| Formula | Symmetry | Functional | Result |
|---|---|---|---|
| Ca2Ba3Sb4 | C2/m | r2SCAN+rVV10 | electrons per atom (filled shells, Ba 5p) 6.0; band centre from the Fermi level (filled shells, Ba 5p) -13.58 eV; electrons per atom (filled shells, Sb 5s) 1.8; band centre from the Fermi level (filled shells, Sb 5s) -8.20 eV; electrons per atom (filled shells, Sb 5p) 4.7; band centre from the Fermi level (filled shells, Sb 5p) -1.32 eV |
| Fe2ScO5B | Pbam | r2SCAN+U | electrons per atom (filled shells, O 2p) 5.1; band centre from the valence band top (filled shells, O 2p) -4.69 eV |
| SnPd6V | P4/mmm | r2SCAN | electrons per atom (filled shells, Sn 5p) 2.4; band centre from the Fermi level (filled shells, Sn 5p) -4.45 eV |
| Fe6Ge2Si | P-62m | r2SCAN | electrons per atom (filled shells, Si 3p) 3.1; band centre from the Fermi level (filled shells, Si 3p) -4.91 eV |
| MnAg3O4 | C2/m | r2SCAN+U | electrons per atom (filled shells, Ag 4d) 9.7; band centre from the Fermi level (filled shells, Ag 4d) -3.25 eV; electrons per atom (filled shells, Mn 3d) 4.8; band centre from the Fermi level (filled shells, Mn 3d) -4.66 eV; electrons per atom (filled shells, O 2p) 5.0; band centre from the Fermi level (filled shells, O 2p) -3.75 eV |
| In2Sc6C | Fm-3m | r2SCAN | electrons per atom (filled shells, Sc 3d) 1.8; band centre from the Fermi level (filled shells, Sc 3d) -1.76 eV; electrons per atom (filled shells, In 5s) 1.2; band centre from the Fermi level (filled shells, In 5s) -6.05 eV; electrons per atom (filled shells, In 5p) 2.9; band centre from the Fermi level (filled shells, In 5p) -1.98 eV |
| Zr2Ni6Ge | P-3m1 | r2SCAN | electrons per atom (filled shells, Ge 4p) 3.2; band centre from the Fermi level (filled shells, Ge 4p) -4.44 eV |
| delta-yttrium sulfide | P21/m | r2SCAN | electrons per atom (filled shells, Y 4d) 1.7; electrons per atom (filled shells, S 3p) 4.8; band centre from the valence band top (filled shells, S 3p) -2.10 eV |
| Ga2Pd3Mn | P2/m | r2SCAN | electrons per atom (filled shells, Mn 3d) 5.4; band centre from the Fermi level (filled shells, Mn 3d) -3.51 eV; electrons per atom (filled shells, Pd 4d) 9.3; band centre from the Fermi level (filled shells, Pd 4d) -3.68 eV; electrons per atom (filled shells, Ga 4s) 1.1; band centre from the Fermi level (filled shells, Ga 4s) -7.57 eV |
| Pd2LaF11 | I4/mcm | r2SCAN | electrons per atom (filled shells, F 2p) 5.5; band centre from the valence band top (filled shells, F 2p) -2.83 eV |
| darapskite (Na3(NO3)(SO4)·H2O) | - | r2SCAN+rVV10 | electrons per atom (filled shells, N 2p) 1.8; band centre from the valence band top (filled shells, N 2p) -7.92 eV; electrons per atom (filled shells, H 1s) 0.4; band centre from the valence band top (filled shells, H 1s) -6.74 eV; electrons per atom (filled shells, S 3p) 1.2; band centre from the valence band top (filled shells, S 3p) -5.74 eV |
| C2H6TeI2 | C2/c | r2SCAN+rVV10 | electrons per atom (filled shells, C 2p) 3.5; electrons per atom (filled shells, H 1s) 0.6; band centre from the valence band top (filled shells, H 1s) -5.48 eV; electrons per atom (filled shells, Te 5s) 1.8; band centre from the valence band top (filled shells, Te 5s) -11.25 eV; electrons per atom (filled shells, Te 5p) 3.2 |
| C2H5Cu2N5O5S | P21/c | r2SCAN+rVV10 | electrons per atom (filled shells, Cu 3d) 9.3; band centre from the valence band top (filled shells, Cu 3d) -2.27 eV; electrons per atom (filled shells, C 2p) 1.9; band centre from the valence band top (filled shells, C 2p) -6.69 eV; electrons per atom (filled shells, O 2p) 5.0; band centre from the valence band top (filled shells, O 2p) -3.88 eV |
| AgCuBa2Sb2 | P-6m2 | r2SCAN+rVV10 | electrons per atom (filled shells, Sb 5s) 1.7; band centre from the valence band top (filled shells, Sb 5s) -9.56 eV; electrons per atom (filled shells, Sb 5p) 4.6; band centre from the valence band top (filled shells, Sb 5p) -2.49 eV |
| Ag2CeSrF8 | Pmmm | r2SCAN | electrons per atom (filled shells, F 2p) 5.6; band centre from the valence band top (filled shells, F 2p) -3.88 eV |
| Ga3Au4CuSr2 | P-4m2 | r2SCAN | electrons per atom (filled shells, Cu 3d) 9.8; band centre from the Fermi level (filled shells, Cu 3d) -2.42 eV; electrons per atom (filled shells, Au 5d) 9.6; band centre from the Fermi level (filled shells, Au 5d) -5.05 eV; electrons per atom (filled shells, Ga 4s) 1.5; band centre from the Fermi level (filled shells, Ga 4s) -6.40 eV |
| Ca2AuIn7 | P-4m2 | r2SCAN | electrons per atom (filled shells, Au 5d) 9.7; band centre from the Fermi level (filled shells, Au 5d) -4.74 eV; electrons per atom (filled shells, In 5s) 1.1; band centre from the Fermi level (filled shells, In 5s) -6.05 eV; electrons per atom (filled shells, In 5p) 2.4; band centre from the Fermi level (filled shells, In 5p) -3.15 eV |
| Rh7Y4As6 | Im-3m | r2SCAN | electrons per atom (filled shells, Y 4d) 2.1; band centre from the Fermi level (filled shells, Y 4d) -3.57 eV; electrons per atom (filled shells, Rh 4d) 8.3; band centre from the Fermi level (filled shells, Rh 4d) -3.06 eV; electrons per atom (filled shells, As 4s) 1.5; band centre from the Fermi level (filled shells, As 4s) -12.21 eV |
| InCuScY | F-43m | r2SCAN | electrons per atom (filled shells, In 5s) 1.2; band centre from the Fermi level (filled shells, In 5s) -6.05 eV; electrons per atom (filled shells, In 5p) 2.8; band centre from the Fermi level (filled shells, In 5p) -2.04 eV |
| Na6OSe2 | P-3m1 | r2SCAN | electrons per atom (filled shells, O 2p) 5.4; band centre from the valence band top (filled shells, O 2p) -0.58 eV; electrons per atom (filled shells, Se 4p) 5.3; band centre from the valence band top (filled shells, Se 4p) -1.13 eV |
| Hf2CrNa2Te6 | C2/m | r2SCAN+rVV10 | electrons per atom (filled shells, Cr 3d) 4.8; band centre from the Fermi level (filled shells, Cr 3d) -2.37 eV; electrons per atom (filled shells, Hf 5d) 2.7; electrons per atom (filled shells, Te 5s) 1.8; band centre from the Fermi level (filled shells, Te 5s) -11.76 eV; electrons per atom (filled shells, Te 5p) 4.6 |
| Mg2Ca6P | Fm-3m | r2SCAN | electrons per atom (filled shells, P 3p) 5.1; band centre from the Fermi level (filled shells, P 3p) -2.80 eV |
| Bi3AuNi | C2/m | r2SCAN | electrons per atom (filled shells, Ni 3d) 8.9; band centre from the Fermi level (filled shells, Ni 3d) -1.99 eV; electrons per atom (filled shells, Au 5d) 9.7; band centre from the Fermi level (filled shells, Au 5d) -4.47 eV; electrons per atom (filled shells, Bi 6s) 1.9; band centre from the Fermi level (filled shells, Bi 6s) -11.00 eV |
| K2CeBiSe4 | P2/m | r2SCAN+rVV10 | electrons per atom (filled shells, K 3p) 6.0; band centre from the valence band top (filled shells, K 3p) -14.47 eV; electrons per atom (filled shells, Ce 5d) 1.7; electrons per atom (filled shells, Ce 4f) 1.2; band centre from the valence band top (filled shells, Ce 4f) -0.22 eV; electrons per atom (filled shells, Bi 6s) 2.0 |